First-principles data

1. TaNbAs2 (Pc): r2SCAN+rVV10 (remark: doubtful: it includes the strain energy of another functional's geometry) energy of mixing from TaAs and NbAs in the I41md structure -0.992 meV/atom